Computed values

Compound; Space group; Case; Method; Calculated direct gap E_g,dir [eV]
Na2ZnGeS3Te; Cm; on the lattice of Ag2ZnGeS3Te; r2SCAN+SOC; 1.405